DFT results

Calculations on a neutral K vacancy in Rb3KAg2P2 in Pm (32-atom cell, from the pure elements) with BLYP (remark: doubtful: it includes the strain energy of another functional's geometry) yield a ΔE_f of 0.90 eV.
With GGA-PBEsol, we obtain for a neutral V_Sr center (site 2 of 2) in Sr8AsP5 in I-4 (pure-element reservoirs, 28-atom supercell) a ΔE_f of 3.91 eV.
Calculations on a neutral V_As center in Ta4InC2As in P-6m2 (pure-element reservoirs, 32-atom supercell) with r2SCAN+SOC yield a ΔE_f of 2.16 eV.
With r²SCAN, we obtain for a neutral V_Ta center (site 1 of 3) in Ta5Ru6Cu in Immm (pure-element reservoirs, 24-atom supercell) a ΔE_f of 2.12 eV.
With BLYP, we obtain for a neutral Te_Sb center in Na2AcSbTe4 in P2/m (pure-element reservoirs, 32-atom supercell) (remark: doubtful: it includes the strain energy of another functional's geometry) a ΔE_f of 1.29 eV.
With r²SCAN, we obtain for a neutral V_Cd center in Ca2CdSbBi in Cmc21 (pure-element reservoirs, 30-atom supercell) a ΔE_f of 1.51 eV.
Calculations on a neutral O interstitial in MnO2 in Pnnm (24-atom cell, O-rich) with r²SCAN (remark: doubtful: it includes the strain energy of another functional's geometry) yield a ΔE_f of 3.72 eV.
Calculations on a neutral Mn vacancy in HfMnO4 in P2/c (24-atom cell, from the pure elements) with SCAN+rVV10 (remark: not the ground state; doubtful: it includes the strain energy of another functional's geometry) yield a ΔE_f of 12.19 eV.